At the DFT-PBE level, MgCd2Zn2S5 in R3m shows an elastic Debye temperature of 278.7 K.

At the DFT-PBE level, Ga3PAs2 in P3m1 shows an elastic Debye temperature of 353.7 K.

At the DFT (LDA) level, InGaSe2 in P4/mmm shows an elastic Debye temperature of 239.8 K.

In experiments on SiO2 (amorphous), the Debye temperature is 495 K (from elastic constants, low-temperature limit). At the BKS (force field) level, SiO2 (silica) in P6_222 shows an elastic Debye temperature of 444.5 K.